{"formula": "AlInP2", "sg": "#115", "case": "+2.4% strain applied along the [001] axis", "xc": "DFT-PBEsol", "lowest Γ-point phonon frequency excluding acoustic modes (imaginary reported as negative) [cm-1]": 97.70, "mean high-frequency relative permittivity": 9.610}
{"formula": "NaAgF2", "sg": "P4/mmm", "xc": "PET-MAD-S 1.6 (machine-learned potential)", "lowest Γ-point phonon frequency excluding acoustic modes (imaginary reported as negative) [cm-1]": 80.79}
{"formula": "spinel tricobalt tetrasulfide", "xc": "MACE-MPA-0 (machine-learned potential)", "lowest Γ-point phonon frequency excluding acoustic modes (imaginary reported as negative) [cm-1]": 108.5}
{"formula": "AgPSe2", "sg": "C2/m", "xc": "MACE-MPA-0 (machine-learned potential)", "remark": "doubtful: it relaxed to a cell whose proportions differ from the given one's by over 8%", "lowest Γ-point phonon frequency excluding acoustic modes (imaginary reported as negative) [cm-1]": 31.06}
{"formula": "CsPbBr2I", "sg": "P4/mmm", "case": "+0.8% biaxial strain in the (100) plane", "xc": "DFT-PBEsol", "lowest Γ-point phonon frequency excluding acoustic modes (imaginary reported as negative) [cm-1]": -30.82}
{"formula": "As2OPb4", "sg": "#139", "xc": "MACE-MPA-0 (machine-learned potential)", "lowest Γ-point phonon frequency excluding acoustic modes (imaginary reported as negative) [cm-1]": -150.7}
{"formula": "SnSiO4", "sg": "Cmmm", "case": "+1.5% biaxial strain in the (010) plane, other dimensions held", "xc": "DFT-PBEsol", "lowest Γ-point phonon frequency excluding acoustic modes (imaginary reported as negative) [cm-1]": 158.6, "mean high-frequency relative permittivity": 4.232}
{"formula": "SnZr3", "sg": "#225", "case": "+1.5% strain applied along the [111] axis", "xc": "DFT-PBEsol", "lowest Γ-point phonon frequency excluding acoustic modes (imaginary reported as negative) [cm-1]": 119.9}